Computed values

formula & case & theory & remark & result \\
\hline
reactant complex (RC) of the protolysis NbBr5(g) + HCOOH(g) → Nb(HCOO)Br4(g) + HBr(g) & 2S+1 = 1 & ωB97X-D3(BJ) & - & entropy at 298 K and 1 bar relative to the separated reactants -158.8 J/(mol K); total Hirshfeld charge on the first reactant's atoms -0.15 e \\
gas-phase reaction Zn(OH) → Zn + OH & - & ωB97M-V//PBE0-D3(BJ) & not checked against measurements & bond dissociation enthalpy at 298 K 175.0 kJ/mol; Gibbs energy of reaction at 298 K and 1 bar 147 kJ/mol; Gibbs energy of reaction at 500 K and 1 bar 128 kJ/mol; Gibbs energy of reaction at 700 K and 1 bar 109 kJ/mol \\
defect complex of an oxygen vacancy and an added nitrogen atom near the a-Al2O3/a-InGa3Zn2O8 heterointerface & d_int = 0.8 Å (in a-InGa3Zn2O8, from interface #2) & HISS & one site in one model; not checked against measurements & binding energy (positive if bound) relative to a free N atom (charge 0 before and after) 5.20 eV \\
wurtzite GaN & phosphorus on the nitrogen site next to a vacant nitrogen site, most stable geometry for each charge state & r2SCAN & not checked against measurements & relaxation volume (charge +1, Fermi level at the valence band top) 13.3 Å³; relaxation volume (charge +1, Fermi level at the conduction band bottom) 19.0 Å³; slope of the formation energy with tensile biaxial strain in the (001) plane (charge +1, Fermi level at the valence band top) -230 meV/%; slope of the formation energy with tensile strain under uniaxial stress along [100] (charge +1, Fermi level at the valence band top, minimum over orientations) -107 meV/%; slope of the formation energy with tensile strain under uniaxial stress along [100] (charge +1, Fermi level at the valence band top, maximum over orientations) -43 meV/% \\